Computed values

## trigonal Pd2Ga2Ge in P-3m1, no. 164
DFT-PBEsol results
DOS within ~0.2 eV of E_F: 0.286 states/eV per atom
polycrystalline shear modulus in the Voigt-Reuss-Hill approximation: 37.61 GPa
VRH-averaged elastic modulus E: 102.6 GPa
C11: 169.9 GPa
C12: 98.82 GPa
C13: 97.50 GPa

## cubic IrRhCdGa in F-43m, no. 216
MN12-L results
DOS within ~0.2 eV of E_F: 0.278 states/eV per atom
average v_F: 8.276 10⁵ m/s

## Cu3Au-type ScIr3
HSE12 results
DOS within ~0.2 eV of E_F: 0.586 states/eV per atom
average v_F: 6.440 10⁵ m/s

## tetragonal Ag8Al in I4/mmm, no. 139, biaxial ε_∥ = +3%, (110) plane
mBEEF results
DOS within ~0.2 eV of E_F: 0.271 states/eV per atom

## YScAu2Ge2 in P3m1
WC results
DOS within ~0.2 eV of E_F: 0.293 states/eV per atom

## rhombohedral V2AlC (vanadium aluminum carbide) in R-3m, no. 166
rVV10 results
DOS within ~0.2 eV of E_F: 0.890 states/eV per atom
average v_F: 2.335 10⁵ m/s
relative total energy (P63/mmc phase taken as zero): 91.05 meV/atom

## tetragonal TaRh4Al5 in P4/mmm, no. 123, at the lattice parameters of TaNi4Al5
mBEEF results
DOS within ~0.2 eV of E_F: 0.278 states/eV per atom

## hexagonal Sc3CoAl3Ge2 in P-62m, no. 189, biaxial ε_∥ = +1.5%, (10-10) plane
DFT-HSE06 results
DOS within ~0.2 eV of E_F: 0.210 states/eV per atom
strain energy per atom: 5.607 meV/atom
mean in-plane stress (negative in compression): 3.451 GPa